When ZnSnAsP (Cc, No. 9) is calculated with optB86b-vdW (remark: doubtful: it includes the strain energy of another functional's geometry), the enthalpy of formation is -0.17 eV atom⁻¹.
When ordered Ba2Zr0.5Ti0.5SnO6 (I4/mmm, No. 139) is calculated with DFT-PBE, the enthalpy of formation is -2.68 eV atom⁻¹.
We ran SCAN on ordered Na0.5Li0.5VO3 (C2/c, No. 15) (remark: doubtful: it includes the strain energy of another functional's geometry) and found that its enthalpy of formation is -2.59 eV atom⁻¹.
When ordered Ga0.5Al0.5BN2 (Cm, No. 8) is calculated with DFT-PBE (remark: doubtful: it includes the strain energy of another functional's geometry), the enthalpy of formation is -0.74 eV atom⁻¹.
When IrRh2Al3 (C2/m, No. 12) is calculated with PET-OMat-S (machine-learned potential), the enthalpy of formation is -1.04 eV atom⁻¹.
We ran DFT-PBE on ordered GeS0.2Te0.8 (Cm, No. 8) (remark: doubtful: it includes the strain energy of another functional's geometry) and found that its enthalpy of formation is -0.09 eV atom⁻¹.
When Mg2Sn2As3 (R3m, No. 160) is calculated with DFT (r2SCAN) (remark: doubtful: it includes the strain energy of another functional's geometry), the enthalpy of formation is -0.26 eV atom⁻¹.
In the lab, Al2O3 (R-3c) shows a formation enthalpy of -1675.7 kJ/mol (rhombohedral, 298 K). When α-Al2O3 (R-3c) is calculated with PBEsol+D3(BJ), the enthalpy of formation is -3.28 eV atom⁻¹.